DFT results

3C-SiC, point defect Co_i; DD-RSH-CAM; distance from the Co atom to its nearest neighbour, Si (charge +2): 2.10 Å; distance from the Co atom to its nearest neighbour, C (charge +1): 1.82 Å; distance from the Co atom to its nearest neighbour, C (charge 0): 1.96 Å